DFT results

Formula	Symmetry	Case	Theory	Remark	mh* (harmonic average over directions) [m0]
C7H6FN3O4S2	P1	+2.4% (001) biaxial strain, out-of-plane dimension fixed	HSE06+D3	doubtful	5.099